Calculated properties

* Cu3VTe2S2 (space group Cmm2): r²SCAN root-mean-square displacement of Cu along one axis at 0 K 0.049 angstrom, root-mean-square displacement of V along one axis at 0 K 0.040 angstrom, root-mean-square displacement of Te along one axis at 0 K 0.038 angstrom, root-mean-square displacement of S along one axis at 0 K 0.050 angstrom
* In3AsSe3 (space group Cm): r²SCAN + spin-orbit coupling (remark: The undoped crystal's own electrons and holes change the coefficient by 10 μV/K or more up to 10¹⁸ per cm³ at 600 K and up to 10¹⁹ at 900 K, and the second set's often at heavier doping and lower temperature too. Those values, of which some even have their sign reversed, hang on the gap, and on giving electrons and holes the same relaxation time. r2SCAN usually makes a gap too narrow. HSE06 gives these bands a gap of 0.91 eV) σ3/τ (undoped, 300 K) 0.00020 ×10¹⁸ per Ω m s, σ3/τ (undoped, 600 K) 0.047 ×10¹⁸ per Ω m s, σ3/τ (undoped, 900 K) 0.33 ×10¹⁸ per Ω m s
* tellurium disulfide (TeS2) (space group C2), free carriers (electrons): HSE06 + spin-orbit coupling peak relaxation-time-normalized power factor at 300 K 9.1 ×10¹⁰ W/(m K² s), peak relaxation-time-normalized power factor at 600 K 31 ×10¹⁰ W/(m K² s), peak relaxation-time-normalized power factor at 900 K 56 ×10¹⁰ W/(m K² s)
* chalcopyrite CuBSe2, temp. 300 K: r²SCAN frequency ω at which the normalized cumulative κL reaches 50% 45 cm^-1, frequency ω at which the normalized cumulative κL reaches 90% 118 cm^-1
* K3Gd(PO4)2 (space group P2_1/m), temp. 300 K: r²SCAN median mean free path (MFP) of heat-conducting phonons 8.5 nm, median speed of heat-carrying phonons 2.6 km/s, τ_median of heat-conducting phonons 3.0 ps
* Ba2InGaSe5 (space group Cmc2_1): r²SCAN+rVV10 vibrational Helmholtz free energy at 50 K 21 meV per atom, vibrational Helmholtz free energy at 100 K 15 meV per atom, vibrational Helmholtz free energy at 200 K -12 meV per atom, vibrational Helmholtz free energy at 298 K -50 meV per atom, vibrational Helmholtz free energy at 600 K -211 meV per atom, vibrational Helmholtz free energy at 1000 K -485 meV per atom
* CaV2O5 (space group Cmcm): r²SCAN+U and HSE06 strongest IR peak position 518 cm^-1, highest infrared intensity among the vibrational modes 1777 km/mol, infrared intensity sum 5971 km/mol, highest infrared-active longitudinal optical mode frequency 1077 cm^-1
* CsBeAsO4 (space group Pna2_1): r²SCAN electron–LO-phonon coupling constant αe 2.78, binding energy of the electron polaron 141 meV, electron polaron mass 0.86 mₑ, Fröhlich α (holes) 8.07, average longitudinal optical (LO) phonon energy 49 meV
* AgInSeS (space group Cc), temp. 300 K: r²SCAN+rVV10 frequency ω at which the normalized cumulative κL reaches 50% 33 cm^-1, frequency ω at which the normalized cumulative κL reaches 90% 111 cm^-1
* columbite-type magnesium metavanadate, free carriers (electrons): HSE06 + spin-orbit coupling (remark: The electrons are so heavy that they may hop rather than move in bands, which the calculation assumes) peak relaxation-time-normalized power factor at 300 K 9.7 ×10¹⁰ W/(m K² s), peak relaxation-time-normalized power factor at 600 K 14 ×10¹⁰ W/(m K² s), peak relaxation-time-normalized power factor at 900 K 13 ×10¹⁰ W/(m K² s)
* PbSnTe2 (space group R3m), free carriers (electrons): HSE06 + spin-orbit coupling thermopower S with 1e+18 carriers/cm³ at 600 K -65 uV/K, thermopower S with 1e+19 carriers/cm³ at 600 K -197 uV/K, thermopower S with 1e+20 carriers/cm³ at 600 K -172 uV/K, thermopower S with 1e+21 carriers/cm³ at 600 K -56 uV/K
* HgZn2Se3 (space group Cc), free holes: r²SCAN + spin-orbit coupling (remark: The undoped crystal's own electrons and holes change the coefficient by 10 μV/K or more up to 10¹⁸ per cm³ at 900 K, and the second set's often at heavier doping and lower temperature too. Those values hang on the gap, and on giving electrons and holes the same relaxation time. r2SCAN usually makes a gap too narrow. HSE06 gives these bands a gap of 1.32 eV) thermopower S with 1e+18 carriers/cm³ at 600 K 601 uV/K, thermopower S with 1e+19 carriers/cm³ at 600 K 405 uV/K, thermopower S with 1e+20 carriers/cm³ at 600 K 220 uV/K, thermopower S with 1e+21 carriers/cm³ at 600 K 93 uV/K